Calculations on Ag2RhZn4 in I4/mmm, no. 139 with OFR2 yield a density of states N(E) averaged over approximately E_F ± 0.2 eV of 0.302 states/eV per atom.

Calculations on MgNi2Al in Fm-3m with PBEsol yield a density of states N(E) averaged over approximately E_F ± 0.2 eV of 0.580 states/eV per atom, a Fermi-surface average of v_F of 5.662 10⁵ m/s, a Drude plasma energy ħω_p averaged over directions of 6.924 eV and a ρ × λ (directional average) of 6.961 10⁻¹⁶ Ω m².

With HSE06, we obtain for CuNb5 in Cmmm, no. 65 a density of states N(E) averaged over approximately E_F ± 0.2 eV of 0.840 states/eV per atom.

Calculations on GeTiV in I4/mmm, no. 139 (uniaxial strain ∥ [100]: +0.5%) with r2SCAN+SOC yield a density of states N(E) averaged over approximately E_F ± 0.2 eV of 0.520 states/eV per atom.

With rVV10, we obtain for Se2Te2VW in P3m1, no. 156 a density of states N(E) averaged over approximately E_F ± 0.2 eV of 0.245 states/eV per atom, a degree of spin polarisation around E_F of -45.32 % and a largest single-site spin moment (m_max) of 0.882 μ_B.

With r2SCAN+SOC, we obtain for P4Re2TaW in Fmm2, no. 42 a density of states N(E) averaged over approximately E_F ± 0.2 eV of 0.442 states/eV per atom.

With PBEsol, we obtain for PtRuSc2 in P4/mmm, no. 123 a density of states N(E) averaged over approximately E_F ± 0.2 eV of 0.255 states/eV per atom, an isotropic shear modulus μ (Hill approximation) of 70.40 GPa, an isotropic Young's modulus in the Voigt–Reuss–Hill (VRH) scheme of 184.1 GPa, a second-order elastic constant C11 of 260.1 GPa, a second-order elastic constant C12 of 115.3 GPa and a second-order elastic constant C13 of 103.7 GPa.

Calculations on CoIrNi2Si2 in P4mm, no. 99 (using the IrPdNi2Si2 cell parameters) with r2SCAN yield a density of states N(E) averaged over approximately E_F ± 0.2 eV of 0.591 states/eV per atom, a degree of spin polarisation around E_F of -65.34 % and a largest single-site spin moment (m_max) of 1.467 μ_B.

Calculations on TaTi3 in Cmcm, no. 63 (using the Ti3V cell parameters) with WC yield a density of states N(E) averaged over approximately E_F ± 0.2 eV of 1.240 states/eV per atom.

With HSE06, we obtain for Hf2MoRu in P4/mmm, no. 123 a density of states N(E) averaged over approximately E_F ± 0.2 eV of 0.684 states/eV per atom and a Fermi-surface average of v_F of 5.761 10⁵ m/s.

With BEEF-vdW, we obtain for Co2FeSn4 in I4/mmm, no. 139 a density of states N(E) averaged over approximately E_F ± 0.2 eV of 0.739 states/eV per atom, a degree of spin polarisation around E_F of -20.91 % and a largest single-site spin moment (m_max) of 1.897 μ_B.

With HSE06, we obtain for Au4CuMg2 in I4/mmm, no. 139 (remark: doubtful) a density of states N(E) averaged over approximately E_F ± 0.2 eV of 0.303 states/eV per atom.

With HISS, we obtain for Al2C in P-3m1 (on the lattice of Al2B) a density of states N(E) averaged over approximately E_F ± 0.2 eV of 0.292 states/eV per atom.

With PBEsol+D3(BJ), we obtain for Ca2BiSb2 in Immm a density of states N(E) averaged over approximately E_F ± 0.2 eV of 0.394 states/eV per atom.

With OFR2, we obtain for TiAgCu2 in I4/mmm (on the lattice of TiRhCu2) a density of states N(E) averaged over approximately E_F ± 0.2 eV of 0.747 states/eV per atom and a Fermi-surface average of v_F of 2.701 10⁵ m/s.

Calculations on Hf2MoSb in P4/mmm with HSE06 yield a density of states N(E) averaged over approximately E_F ± 0.2 eV of 0.589 states/eV per atom and a Fermi-surface average of v_F of 4.596 10⁵ m/s.

With HSE12s, we obtain for RhCu5 in Cmmm (+1.8% shear strain between [100] and [001]) a density of states N(E) averaged over approximately E_F ± 0.2 eV of 0.257 states/eV per atom, an E_strain of 0.743 meV atom⁻¹ and a shear stress τ of 1.081 GPa.

With HSE06, we obtain for AlIn2PdPt2Ti3 in Amm2, no. 38 (remark: doubtful: the average over energy may be far from the value at the Fermi level itself, and can even change the other way) a density of states N(E) averaged over approximately E_F ± 0.2 eV of 0.329 states/eV per atom.

Calculations on Au2Sc3Zn3 in P-62m, no. 189 with rev-vdW-DF2 yield a density of states N(E) averaged over approximately E_F ± 0.2 eV of 0.792 states/eV per atom.

Calculations on AlHfSi in P-62m, no. 189 with LDA yield a density of states N(E) averaged over approximately E_F ± 0.2 eV of 0.622 states/eV per atom.

With HSE12s+SOC, we obtain for Cu2LaNi in R-3m, no. 166 (using the SrNiCu2 cell parameters) a density of states N(E) averaged over approximately E_F ± 0.2 eV of 0.702 states/eV per atom and a Fermi-surface average of v_F of 2.898 10⁵ m/s.

With PBEsol, we obtain for 4H hexagonal Ag (ε = +2.4% along [11-20], all other strain components zero) a density of states N(E) averaged over approximately E_F ± 0.2 eV of 0.277 states/eV per atom, a Fermi-surface average of v_F of 13.42 10⁵ m/s, an E_strain of 4.758 meV atom⁻¹ and a uniaxial tensile stress (negative in compression) of 3.690 GPa.

With HSE06, we obtain for Ga3RhY2 in Cm, no. 8 a density of states N(E) averaged over approximately E_F ± 0.2 eV of 0.473 states/eV per atom.

Calculations on Co5W in P-62m, no. 189 with HISS (remark: doubtful: the cell isn't fully relaxed) yield a density of states N(E) averaged over approximately E_F ± 0.2 eV of 0.407 states/eV per atom, a degree of spin polarisation around E_F of -39.87 % and a largest single-site spin moment (m_max) of 2.076 μ_B.

Calculations on L21 AlNbRu2 (ε = +1.5% along [111], all other strain components zero) with MS1 yield a density of states N(E) averaged over approximately E_F ± 0.2 eV of 0.036 states/eV per atom, an E_strain of 3.976 meV atom⁻¹ and a uniaxial tensile stress (negative in compression) of 6.165 GPa.

Calculations on C2Ti3 in P-3m1, no. 164 with LDA yield a density of states N(E) averaged over approximately E_F ± 0.2 eV of 0.587 states/eV per atom.

With TPSS, we obtain for Hf2N4NbZr in Pmmm, no. 47 a density of states N(E) averaged over approximately E_F ± 0.2 eV of 0.336 states/eV per atom.

With LDA, we obtain for AlSnZr6 in P-6m2, no. 187 a density of states N(E) averaged over approximately E_F ± 0.2 eV of 0.660 states/eV per atom.

With PBEsol, we obtain for MoRuZr2 in Fm-3m, no. 225 a density of states N(E) averaged over approximately E_F ± 0.2 eV of 1.054 states/eV per atom, a Fermi-surface average of v_F of 4.550 10⁵ m/s, an isotropic shear modulus μ (Hill approximation) of 67.64 GPa, an isotropic Young's modulus in the Voigt–Reuss–Hill (VRH) scheme of 180.4 GPa, a second-order elastic constant C11 of 308.4 GPa and a second-order elastic constant C12 of 117.1 GPa.

With HSE06, we obtain for AlIn7 in Fm-3m, no. 225 (remark: doubtful) a density of states N(E) averaged over approximately E_F ± 0.2 eV of 0.518 states/eV per atom.

Calculations on rock-salt SSc in Fm-3m, no. 225 (ε = +3.6% along [110], all other strain components zero) with LDA yield a density of states N(E) averaged over approximately E_F ± 0.2 eV of 0.504 states/eV per atom, a Fermi-surface average of v_F of 7.402 10⁵ m/s, an E_strain of 13.57 meV atom⁻¹ and a uniaxial tensile stress (negative in compression) of 6.802 GPa.

Calculations on Hf3N4Ta in P4/mmm, no. 123 (using the Hf3ZrN4 cell parameters) with rev-vdW-DF2 yield a density of states N(E) averaged over approximately E_F ± 0.2 eV of 0.316 states/eV per atom.